First-principles data

orthorhombic K2FeO4 (dipotassium ferrate) [Pnma, No. 62]; r2SCAN+U shifted to the HSE06 gap; refractive index at 589 nm (along a) 2.00; refractive index at 589 nm (along b) 1.98; refractive index at 589 nm (along c) 1.97
monoclinic C10H10N8O6S [C2/c, No. 15]; r2SCAN+rVV10 shifted to the HSE06 gap; refractive index at 589 nm (nearly perpendicular to the bc plane) 1.53; refractive index at 589 nm (along b) 1.91; refractive index at 589 nm (at 7° from c) 2.05
ZrF4 [P21/c]; r2SCAN shifted to the HSE06 gap; refractive index at 589 nm (along b) 1.61; refractive index at 589 nm (at 15° from a) 1.62; refractive index at 589 nm (at 31° from c) 1.63; vs observed: ZrF4 (monoclinic, C2/c): refractive index = 1.59 (at 589 nm, single value)
rhombohedral RbPbCl3 (rubidium lead trichloride) [R-3, No. 148]; r2SCAN+rVV10 shifted to the HSE06 gap; refractive index at 589 nm (across c) 1.82; refractive index at 589 nm (along c) 1.80
H3PO4 [P21/c]; r2SCAN+rVV10 shifted to the HSE06 gap; refractive index at 589 nm (at 42° from c) 1.51; refractive index at 589 nm (along b) 1.52; refractive index at 589 nm (at 47° from a) 1.54; vs observed: refractive index = 1.505 (at 589 nm, greatest principal value)
SrCoPoO5 [C2/c]; r2SCAN+U shifted to the HSE06 gap; refractive index at 589 nm (at 20° from a) 2.06; refractive index at 589 nm (at 44° from c) 2.48; refractive index at 589 nm (along b) 2.45
monoclinic C7H16NPSi [P2_1/m, No. 11]; r2SCAN+rVV10 shifted to the HSE06 gap; refractive index at 589 nm (along b) 1.61; refractive index at 589 nm (at 31° from c) 1.63; refractive index at 589 nm (at 53° from a) 1.95
monoclinic La5Ta2O12 [C2/m, No. 12]; r2SCAN shifted to the HSE06 gap; refractive index at 589 nm (along b) 1.78; refractive index at 589 nm (along c) 1.98; refractive index at 589 nm (perpendicular to the bc plane) 2.14
monoclinic Tl2Cu(SeO3)2 [C2/m, No. 12]; r2SCAN+rVV10 shifted to the HSE06 gap; refractive index at 589 nm (along c) 2.03; refractive index at 589 nm (perpendicular to the bc plane) 2.15; refractive index at 589 nm (along b) 2.23
triclinic C12H22O4Pb (lead caproate) [P-1, No. 2]; r2SCAN+rVV10 shifted to the HSE06 gap; refractive index at 589 nm (at 42° from a) 1.66; refractive index at 589 nm (at 47° from c) 1.66; refractive index at 589 nm (at 45° from c) 1.69
rhombohedral KLiAl2Cl8 [R-3, No. 148]; r2SCAN+rVV10 shifted to the HSE06 gap; refractive index at 589 nm (across c) 1.69; refractive index at 589 nm (along c) 1.68
rhombohedral Li4SrBi2 [R-3m, No. 166]; r2SCAN shifted to the HSE06 gap; refractive index at 589 nm (across c) 4.11; refractive index at 589 nm (along c) 4.39
orthorhombic FrCl3 [Pnma, No. 62]; r2SCAN+rVV10 shifted to the HSE06 gap; refractive index at 589 nm (along a) 2.11; refractive index at 589 nm (along b) 1.61; refractive index at 589 nm (along c) 2.16
triclinic C15H9N3O2 [P-1, No. 2]; r2SCAN+rVV10 shifted to the HSE06 gap; refractive index at 589 nm (at 21° from a) 1.57; refractive index at 589 nm (at 33° from b) 2.17; refractive index at 589 nm (at 38° from c) 2.44
monoclinic CaSn(AsO4)2 [C2/m, No. 12]; r2SCAN shifted to the HSE06 gap; refractive index at 589 nm (along b) 1.76; refractive index at 589 nm (at 13° from a) 1.76; refractive index at 589 nm (at 12° from c) 1.81
tetragonal LiCuO [I4/mmm, No. 139]; r2SCAN shifted to the HSE06 gap; refractive index at 589 nm (across c) 2.44; refractive index at 589 nm (along c) 2.32
NaSc2F7 [Cmmm]; r2SCAN shifted to the HSE06 gap; refractive index at 589 nm (along a) 1.47; refractive index at 589 nm (along b) 1.48; refractive index at 589 nm (along c) 1.46
Zn3MnCr8Se16 [R3m]; r2SCAN shifted to the HSE06 gap; refractive index at 589 nm (across c) 3.79; refractive index at 589 nm (along c) 3.80
alpha-stannous telluride; r2SCAN+rVV10 shifted to the HSE06 gap; refractive index at 589 nm (across c) 3.60; refractive index at 589 nm (along c) 3.87; vs observed: SnTe (Fm-3m): refractive index = 6.5; SnTe (rock salt, Fm-3m): refractive index = 6.5 (300 K)
orthorhombic C12H16CoN2O8 [Imm2, No. 44]; r2SCAN+rVV10 shifted to the HSE06 gap; refractive index at 589 nm (along a) 1.71; refractive index at 589 nm (along b) 1.64; refractive index at 589 nm (along c) 1.87
triclinic C20H24N6NiO4 [P-1, No. 2]; r2SCAN+rVV10 shifted to the HSE06 gap; refractive index at 589 nm (at 44° from a) 1.73; refractive index at 589 nm (at 34° from c) 1.90; refractive index at 589 nm (at 24° from b) 2.07
triclinic La2As4O9 [P-1, No. 2]; r2SCAN shifted to the HSE06 gap; refractive index at 589 nm (at 20° from c) 1.93; refractive index at 589 nm (nearly perpendicular to the bc plane) 1.97; refractive index at 589 nm (at 16° from b) 2.00
C10H4O9Sr2 [C2/c]; r2SCAN+rVV10 shifted to the HSE06 gap; refractive index at 589 nm (nearly perpendicular to the ab plane) 1.64; refractive index at 589 nm (at 6° from a) 1.92; refractive index at 589 nm (along b) 1.94
RbPuH2Cl8 [P-1]; r2SCAN+rVV10 shifted to the HSE06 gap; refractive index at 589 nm (at 48° from a) 1.86; refractive index at 589 nm (at 33° from c) 1.90; refractive index at 589 nm (at 49° from b) 1.95
rhombohedral C12H28Br12Cu6N4Pb [R-3, No. 148]; r2SCAN shifted to the HSE06 gap with spin–orbit coupling; refractive index at 589 nm (across c) 1.95; refractive index at 589 nm (along c) 1.98
orthorhombic K2AuBr2Cl2 [Fmmm, No. 69]; r2SCAN+rVV10 shifted to the HSE06 gap; refractive index at 589 nm (along a) 1.67; refractive index at 589 nm (along b) 1.50; refractive index at 589 nm (along c) 1.09
monoclinic Sr2ScRuO6 [C2/m, No. 12]; r2SCAN shifted to the HSE06 gap; refractive index at 589 nm (nearly perpendicular to the bc plane) 2.47; refractive index at 589 nm (at 42° from c) 2.48; refractive index at 589 nm (at 41° from b) 2.55
K2Cu3P4O12F4 [P21/c]; r2SCAN shifted to the HSE06 gap; refractive index at 589 nm (at 20° from c) 1.57; refractive index at 589 nm (at 17° from a) 1.61; refractive index at 589 nm (along b) 1.64
tetragonal Sr2BiAlO6 [I4/m, No. 87]; r2SCAN shifted to the HSE06 gap; refractive index at 589 nm (across c) 2.15; refractive index at 589 nm (along c) 2.13
triclinic Cs2Ni(NO3)4 [P-1, No. 2]; r2SCAN+U shifted to the HSE06 gap; refractive index at 589 nm (at 26° from a) 1.56; refractive index at 589 nm (nearly perpendicular to the ac plane) 1.65; refractive index at 589 nm (at 36° from c) 1.65
monoclinic CsAlP2Se4S3 [C2, No. 5]; r2SCAN+rVV10 shifted to the HSE06 gap; refractive index at 589 nm (at 21° from c) 2.30; refractive index at 589 nm (along b) 2.49; refractive index at 589 nm (at 13° from a) 2.54
monoclinic Rb2LaNpSe4 [P2/m, No. 10]; r2SCAN+rVV10 shifted to the HSE06 gap; refractive index at 589 nm (perpendicular to the ab plane) 2.25; refractive index at 589 nm (along b) 2.60; refractive index at 589 nm (along a) 2.65